[DFT-PBE] Sn₂Pb₂Se₃Te (space group Pmmm): volume = 30.3 Å3/atom
[DFT-r2SCAN] HfZrNbN₃ (space group I4mm), -1% equibiaxial strain in (110): volume = 11.3 Å3/atom
[PET-OMat-S (machine-learned potential)] AlTaO₄ (space group C2/c) (remark: doubtful): lowest zone-center optical phonon frequency (negative if imaginary) = 158.9 1/cm
[DFT-PBEsol] c-BAs, -2.4% biaxial (001) strain at constant perpendicular cell length: E_strain = 19.03 meV atom⁻¹, average in-plane stress (σ_xx + σ_yy)/2 (tensile > 0) = -9.392 GPa